According to HSEsol, PbAl2ZrO6 [P4/mmm, #123] has a calculated E_g^dir of 3.904 eV.
According to rev-vdW-DF2, TiW2S2Se4 [P3m1] has a R(589 nm) of 39.59 %, a refractive index at 589 nm of 4.230, a 589 nm extinction coefficient of 0.808, a refractive index at 193 nm of 1.552 and a 193 nm extinction coefficient of 2.030.
At the r2SCAN level, Sr4Rh2Au2CN [I4/mmm] shows a calculated bandgap of 0.0 eV.
According to HSE06, ZnSiP2 [Pna21, #33] (+1.5% [100] uniaxial strain, lateral dimensions fixed) has a strong-absorption edge at α = 10 × 10⁴ cm⁻¹ of 3.424 eV, a R(589 nm) of 26.57 %, a refractive index at 589 nm of 3.128, a 589 nm extinction coefficient of 0.000, a refractive index at 193 nm of 2.221 and a 193 nm extinction coefficient of 2.651. Experiment gives unstrained ZnSiP2 (I-42d) a refractive index of 3.31 (at 600 nm, in the basal plane, 300 K).
At the HSE06 level, NbGe2 [I4/mmm, #139] shows a calculated bandgap of 0.0 eV. When NbGe2 (CrSi2 type, P6222) is measured, the band gap is 0 eV (metallic, no gap).
At the HSE06 level, beta2-Na2UF6 shows a net spin moment of 0.2 μ_B/atom.
According to r2SCAN, Au2Cu2SnBi [Fmm2, #42] has an a of 5.989 Å, a b-axis length of 6.017 Å, a lattice constant c of 12.78 Å, a D_calc of 12.24 g/cm3 and a mean nearest-neighbor separation of 2.699 Å.
According to HSE06, Pd6AuCu2Sn3 [Pmmm] has a formation energy from the elements of -0.5 eV/atom.
At the GAM level, Sn4CdSe2Te3 [R3m, #160] (remark: doubtful: it relaxed to a cell whose proportions differ from the given one's by over 8%) shows a formation energy from the elements of -0.3 eV/atom.
According to r2SCAN+D4, C2H8ClN [C2/m, #12] has a direction-averaged hole mass m_h (harmonic mean) of 2.075 m_0.
At the HSE06 level, D03 Fe3Si (-1.2% axial strain in the [001] direction) (remark: doubtful) shows an E_strain of -30.65 meV/atom and a uniaxial normal stress (compression negative) of 11.35 GPa.
According to PBEsol+D3(BJ), demicheleite-(Br) (BiSBr) has an electron band mass of 0.36 m_0.